r²SCAN run on TaGe in Cmcm finished: mean atomic volume = 16.7 Å³/atom